- PtPdSi (space group I-4m2, #119), neutral vacancy on the palladium sublattice, 24-atom supercell, elemental reference states: DFT-r2SCAN formation enthalpy 1.56 eV
- SiGe (space group Pmm2, #25), neutral vacancy on the germanium sublattice (next to 1 Ge and 3 Si), supercell of 32 atoms, under germanium-rich conditions: PET-OMat-S (machine-learned potential) formation enthalpy 3.27 eV
- In$_3$GaSbP$_3$ (space group R3m, #160), neutral antimony-on-gallium antisite defect, 32-atom supercell, elemental reference states: PBE+D3 (remark: doubtful: it includes the strain energy of another functional's geometry) formation enthalpy 1.61 eV
- In$_2$GaAs$_3$ (space group I-4m2, #119), neutral vacancy on the arsenic sublattice (next to 4 In), 30-atom supercell, elemental reference states: rev-vdW-DF2 (remark: doubtful: it includes the strain energy of another functional's geometry) formation enthalpy 1.43 eV
- theta-TaN (space group P-6m2, #187), neutral nitrogen interstitial, supercell of 36 atoms, under nitrogen-rich conditions: vdW-DF-cx (remark: doubtful: it includes the strain energy of another functional's geometry) formation enthalpy 3.77 eV
- vacancy-ordered double perovskite Rb$_2$SnCl$_6$ (space group Fm-3m, #225), neutral chlorine-on-tin antisite defect, 36-atom supercell, elemental reference states: PBE+D3(BJ) (remark: doubtful: it includes the strain energy of another functional's geometry) formation enthalpy 6.77 eV
- YGa$_4$AlN$_6$ (space group Cm, #8), neutral vacancy on the gallium sublattice (site 2 of 2), 36-atom supercell, elemental reference states: r2SCAN+rVV10 (remark: doubtful: it includes the strain energy of another functional's geometry) formation enthalpy 7.62 eV
- Ge$_4$Si (space group Imma, #74), neutral silicon-on-germanium antisite defect (site 4 of 4), supercell of 30 atoms, under silicon-rich conditions: SCAN (remark: doubtful: it includes the strain energy of another functional's geometry) formation enthalpy 0.05 eV
- Zr$_{10}$Al$_6$O (space group P-31m, #162), neutral aluminum-on-zirconium antisite defect (site 3 of 3), 34-atom supercell, elemental reference states: DFT-PBE formation enthalpy -0.16 eV
- hexagonal GaN, neutral vacancy on the gallium sublattice, supercell of 36 atoms, under gallium-rich conditions: DFT-PBEsol (remark: doubtful: it includes the strain energy of another functional's geometry) formation enthalpy 7.78 eV
- Be$_2$Ir$_4$GaAl (space group R-3m, #166), neutral vacancy on the beryllium sublattice, 32-atom supercell, elemental reference states: PET-MAD-S 1.6 (machine-learned potential) formation enthalpy 2.36 eV
- MoTe$_2$, neutral molybdenum-on-tellurium antisite defect in a sheet, supercell of 36 atoms, under molybdenum-rich conditions: DFT-PBEsol formation enthalpy 3.88 eV